compound; case; method; remark; result
Re_5 adsorbed on F-covered α-cristobalite SiO2(101) (4.9 F/nm²); minimum-energy piled-up or vertical arrangement; r2SCAN+rVV10; the heaped form may be barely stable, or a saddle; "d_min(Re-Re) in the cluster 2.24 Å; minimum distance to surface F atoms 2.36 Å; total Bader charge of the cluster 0.14 e; sum of the Hirshfeld spin moments of the cluster atoms 1.1 Bohr magnetons; cluster–support adhesion energy, E_adh (gas-phase cluster fixed in the adsorbed geometry as reference, positive for binding) 1.15 eV"
adsorbed Re2 cluster on the basal plane of monolayer 1T-SnS2; most stable structure found, including reactions with the surface; r2SCAN+rVV10; it reacts with the surface, and a lower structure may well be missing; "d_min(Re-Re) in the cluster 2.65 Å; minimum distance to surface S atoms 2.19 Å; total Bader charge of the cluster 1.25 e; sum of the Hirshfeld spin moments of the cluster atoms 1.4 Bohr magnetons; cluster–support adhesion energy, E_adh (gas-phase cluster fixed in the adsorbed geometry as reference, positive for binding) 9.83 eV"